Simulation summary

Measurements on AlAs (F-43m) find a thermal conductivity of 0.8 W/(cm K) (300 K). According to r2SCAN, wurtzite AlAs [P63mc] (temperature: 300) has a r2SCAN BTE lattice thermal conductivity along c at 300 K of 84.31 W/m·K.
At the r2SCAN level, the (211) surface of Sc4PtAu3 [Im-3m] shows a WF of 3.46 eV.
According to r2SCAN, the (001) surface of In2Ga2Hf5O16 [C2/m] has a surface energy of 0.95 J m⁻².
At the HSE06 level, Y2Sc2Te3Se2S2 [P2/m] shows a calculated band gap of 0.77 eV.
At the r2SCAN+U level, Cu3ZnO4 [P-43n] shows a theoretical density of 6.56 g/cc and a decomposition energy (negative if stable) of 57 meV/atom.
According to HSE06, Ge7As7P24 [#2] has a calculated min. direct gap of 0.69 eV and a calculated fundamental gap including spin–orbit effects of 0.66 eV.
Experiment gives ZnSiO3 (phase not stated) a formation enthalpy of -1260 kJ/mol (298 K). According to r2SCAN, ZnSiO3 [Pnma] has a heat of formation of -2.26 eV/atom.
At the r2SCAN+rVV10 level, RbBiO2 (rubidium bismuth oxide) [#15] shows a theoretical density of 6.62 g/cc, a decomposition energy (negative if stable) of -26 meV/atom and a cohesive energy Ec of 3.78 eV/atom.
According to r2SCAN, Ni3Rh8 intermetallic [#12] has a shear modulus G of 127 GPa and an E of 325 GPa.
According to r2SCAN, ScNb2O (scandium niobium oxide) [#129] has a theoretical density of 6.92 g/cc, a decomposition energy (negative if stable) of 127 meV/atom, a cohesive energy Ec of 6.41 eV/atom and a N(EF) of 0.85 per eV per atom.
According to r2SCAN+rVV10, Bi2Hg4TaO4F4 [#2] has a heat of formation of -1.84 eV/atom.
At the r2SCAN level, CoRu3Sb9Te3 [#146] shows a compression modulus of 96 GPa.